Computed values

the reaction cyclo[CH2CH2CH2CH2CH2CH2]* → cyclo[CH2CH2CH2CH2CH2CH]* + H* on Mo(111)
functional: rev-vdW-DF2
remark: this method missed its lab check
activation barrier from the adsorbed reactant: 0.57 eV
energy of the transition state relative to the gas-phase reactant: -0.03 eV

CH3N(C)CH2CN(CH)CH3* → CH3N(C)CH2CNCH3* + CH* on Ni(111)
functional: RPBE//rev-vdW-DF2
activation barrier from the adsorbed reactant: 0.48 eV

the reaction Ru(EtCp)(dmpd)* → Ru(CH3C(CH)CHC(CH2)CH3)(EtCp)* + H* on Ru(0001) precovered with 7.5 O per nm², 1.59 nm² cell, dmpd: 2,4-dimethylpentadienyl
functional: r2SCAN+rVV10//rev-vdW-DF2
remark: the same calculation in rev-vdW-DF2 missed its lab check on clean surfaces' barriers
activation barrier from the adsorbed reactant: 0.53 eV
energy of the transition state less that on the clean surface, both relative to the gas: 0.32 eV

*CH3CH2CH → *CH3CH2C + *H over Ir(111)
functional: RPBE//rev-vdW-DF2
remark: the saddle is mainly another motion than the bond's breaking; the top lies below the separated reactants or products
activation barrier from the adsorbed reactant: -0.02 eV

loss of one F atom from adsorbed SiHF3 to the surface, forming SiHF2* and F*, on Si-terminated TiSi2 (C54) (111)
functional: RPBE//rev-vdW-DF2
remark: a pose with a barely broken bond is lower; a lower path, on which other bonds change too, may exist
activation barrier from the adsorbed reactant: 1.43 eV

the reaction CH3NH2* → CH3* + NH2* on Al/Ni-terminated NiAl(110)
functional: RPBE//rev-vdW-DF2
activation barrier from the adsorbed reactant: 2.19 eV
energy of the transition state relative to the gas-phase reactant: 1.66 eV

conversion of cyclo[CH2CHCHCHCHCHCHCH]* to cyclo[CCH2CHCHCHCHCHCH]* + H* over PtSi(011) (Si-terminated, axes chosen so that b < a < c)
functional: RPBE//rev-vdW-DF2
activation barrier from the adsorbed reactant: 0.70 eV

CCC* → C2* + C* on Si-terminated Mo5Si3(110)
functional: rev-vdW-DF2
remark: this method missed its lab check; the saddle has no imaginary mode on a rigid slab
activation barrier from the adsorbed reactant: 1.79 eV